compound; symmetry; functional; L* (CIELAB colour); CIELAB a* (+ red, − green); CIELAB yellow-blue coordinate b*; CIELAB chroma C*
Pd₂BaGeAs; I4/mmm; r2SCAN meta-GGA; 73; 1; 6; 6
Sn₄Cu₄Sc₃; Immm; r2SCAN meta-GGA; 78; 0.00; 0.00; 0.00
MnAu2; I4/mmm; r2SCAN meta-GGA; 73; -5; 3; 6
Zn₃Ir₂Ca₂; C2/m; r2SCAN meta-GGA; 79; -1; 8; 8
ZnNi₂Sc₃; P4/mmm; r2SCAN meta-GGA; 66; 2; -4; 4
Al₃RuLa₃Ge₂; P6̄2m; r2SCAN meta-GGA; 77; -1; -2; 3
As₄Te₃; R3̄m; r²SCAN+rVV10; 90; -2; -3; 3
Mg2Zn2In; Cmmm; r2SCAN meta-GGA; 92; -1; -2; 2
AlZn₃Ag₃; P6₃/m; r2SCAN meta-GGA; 81; -2; -6; 7
ScZr2Ru2; Cmcm; r2SCAN meta-GGA; 78; 0.00; 4; 4
hexagonal InSc₃; -; r2SCAN meta-GGA; 75; 2; 7; 7
NiY₂Ge₆; Amm2; r2SCAN meta-GGA; 81; 0.00; 2; 2